Calculated properties

Within DFT-PBEsol, the (110) surface plane of scandium nickel silicide Sc2Ni6Si [C2/m, #12] (film thickness 8.6 Å) is found to have a density of states within about 0.2 eV of the Fermi energy of 0.708 states/eV per atom.
the CHf2N2Nb2 (100) surface [Imm2, #44] (film thickness 11.0 Å) was studied in TASK, where its density of states within about 0.2 eV of the Fermi energy equals 0.376 states/eV per atom.
Within DFT-HSE06, BaBiGePt2 [P2_1/m, #11] is found to have a density of states within about 0.2 eV of the Fermi energy of 0.288 states/eV per atom.
the intermetallic Zr3Au (110) surface [P4/mmm, #123] (film thickness 6.8 Å) was studied in r2SCAN+SOC, where its density of states within about 0.2 eV of the Fermi energy equals 1.260 states/eV per atom.
the intermetallic BaZnInGa2 (010) surface [Imm2, #44] (film thickness 11.3 Å) was studied in DFT (LDA) (remark: doubtful), where its density of states within about 0.2 eV of the Fermi energy equals 0.481 states/eV per atom.
Within r2SCAN+SOC, the intermetallic AuAl (100) surface [Pnma, #62] (film thickness 15.5 Å) is found to have a density of states within about 0.2 eV of the Fermi energy of 0.274 states/eV per atom.
Within TM, the (100) surface plane of scandium palladium silicide Sc2PdSi2 [P4/mbm, #127] (film thickness 9.5 Å) is found to have a density of states within about 0.2 eV of the Fermi energy of 0.654 states/eV per atom.
Within DFT (LDA), the intermetallic RhCo2 (001) surface [P4/nmm, #129] (film thickness 10.4 Å) is found to have a density of states within about 0.2 eV of the Fermi energy of 1.710 states/eV per atom, a spin polarization ratio near the Fermi energy of -26.95 % and a maximum spin magnetic moment on a single atom of 1.615 Bohr magnetons.
TiPtAu [P4/nmm] was studied in DFT-HSE06, where its density of states within about 0.2 eV of the Fermi energy equals 0.274 states/eV per atom.
intermetallic Ti5In [Amm2, #38] was studied in DFT-PBEsol, where its density of states within about 0.2 eV of the Fermi energy equals 1.235 states/eV per atom, its Hill shear modulus equals 27.29 GPa, its VRH-averaged elastic modulus E equals 75.94 GPa, its ν_VRH equals 0.391, its longitudinal sound velocity vl (polycrystalline) equals 5.208 km/s and its transverse elastic wave velocity in the polycrystal equals 2.201 km/s.
intermetallic AuZn5 [P-62m, #189] was studied in DFT-HSE06, where its density of states within about 0.2 eV of the Fermi energy equals 0.136 states/eV per atom.
The (10-10) surface of Ti3Mo3Ge2Si [P-62m] (6.0 Å film) was studied in DFT-r2SCAN, where its density of states within about 0.2 eV of the Fermi energy equals 0.863 states/eV per atom.
the intermetallic Mg2La3Ag (110) surface [P4/mmm, #123] (film thickness 11.0 Å) was studied in DFT (LDA), where its density of states within about 0.2 eV of the Fermi energy equals 1.225 states/eV per atom.
Within DFT-r2SCAN, the (001) surface plane of titanium vanadium germanide Ti2VGe6 [C222, #21] (film thickness 20.0 Å) is found to have a density of states within about 0.2 eV of the Fermi energy of 0.516 states/eV per atom.
Within rev-vdW-DF2, a sheet of TaBSe [R-3m] (2 layers) is found to have a density of states within about 0.2 eV of the Fermi energy of 0.203 states/eV per atom.
the intermetallic Mg5In2Sn2 (001) surface [C2/m, #12] (film thickness 6.2 Å) was studied in DFT-PBEsol (remark: doubtful), where its density of states within about 0.2 eV of the Fermi energy equals 0.476 states/eV per atom.
Within DFT-HSE06, the (110) surface of Sc3GaO [Cmcm] (12.7 Å film) is found to have a density of states within about 0.2 eV of the Fermi energy of 0.484 states/eV per atom.
Within DFT-HSE06, a slab model of the (111) surface of nickel zinc nitride Ni6Zn2N (~12 Å thick, indexed on the ordered crystal's axes) is found to have a density of states within about 0.2 eV of the Fermi energy of 0.283 states/eV per atom.
The (110) surface of MgFeRhPt [F-43m] (6.4 Å film) was studied in DFT-HSE06, where its density of states within about 0.2 eV of the Fermi energy equals 0.374 states/eV per atom, its spin polarization ratio near the Fermi energy equals -38.34 % and its maximum spin magnetic moment on a single atom equals 3.712 Bohr magnetons.
the intermetallic La2ScAg (110) surface [P4mm, #99] (film thickness 20.1 Å) was studied in WC, where its density of states within about 0.2 eV of the Fermi energy equals 1.375 states/eV per atom.
intermetallic CrRuIrGa [F-43m, #216] was studied in DFT-HSE06 (remark: not the ground state), where its density of states within about 0.2 eV of the Fermi energy equals 0.108 states/eV per atom, its spin polarization ratio near the Fermi energy equals 63.71 % and its maximum spin magnetic moment on a single atom equals 2.513 Bohr magnetons.
The (110) surface of AgCuIn2Bi2 [F222] (9.7 Å film) was studied in DFT-PBEsol, where its density of states within about 0.2 eV of the Fermi energy equals 0.487 states/eV per atom.
Within DFT-r2SCAN, intermetallic CaZn2Al2 [P4/nmm, #129] (remark: doubtful) is found to have a density of states within about 0.2 eV of the Fermi energy of 0.307 states/eV per atom.
the intermetallic Hf3RhCo2 (100) surface [Cmmm, #65] (film thickness 9.0 Å) was studied in DFT-PBEsol, where its density of states within about 0.2 eV of the Fermi energy equals 0.698 states/eV per atom.